Computed values

* Ba2LaTaO6 (C2/m): optB88-vdW volume 16.4 Å³ per atom